PBE predicts that PrRu2Ge2 (I4/mmm, tetragonal) (remark: 4f moments left out) has a magnetic moment per atom of 0.0 μ_B/atom.
PBE gives PtSnS (P2_13, cubic) a magnetic moment per atom of 0.0 μ_B/atom.
r2SCAN gives CsK2Au5 (P63/mmc) a magnetic moment per atom of 0.0 μ_B/atom.
PBE predicts that ZrRh (Pm-3m) has a magnetic moment per atom of 0.0 μ_B/atom.
r2SCAN gives MgNb2Ni3Sn3 (I-4m2, tetragonal) a magnetic moment per atom of 0.0 μ_B/atom.
r2SCAN+D4 predicts that Chevrel-phase Mo3Te4 has a magnetic moment per atom of 0.0 μ_B/atom.
r2SCAN gives LiMn2SbO6 (R3, rhombohedral) a magnetic moment per atom of 0.0 μ_B/atom.
HSEsol gives TlCaI3 (R3c) a magnetic moment per atom of 0.0 μ_B/atom.